(010) CuGaSSe surface [Cc], 3.8-Å-thick slab
functional: DFT (PBE)
remark: doubtful: it includes the strain energy of another functional's geometry
surface energy σ: 0.26 J m⁻²

V2CrTa3C6 [P-6]
functional: DFT (PBE)
formation energy from the elements: 0.01 eV/atom

(110) RuIr surface [P4/mmm], 7.7-Å-thick slab
functional: DFT (PBEsol)
remark: doubtful: it includes the strain energy of another functional's geometry
surface energy σ: 3.59 J m⁻²

LaBi3Al4O12 [Im-3m]
functional: TPSS
remark: doubtful
electron effective mass m*: 0.37 m₀